crystal  symmetry  theory  magnetization M [μB/atom]
tetragonal LaNiSbO  P4/nmm, No. 129  r²SCAN  0.00
rhombohedral Ca₂AuP  R3̄m, No. 166  r2SCAN+rVV10  0.00
hexagonal BaPd₃Au₂  P6/mmm, No. 191  r²SCAN  0.00
hexagonal V₄GaGeC₂  P6̄m2, No. 187  r²SCAN  0.00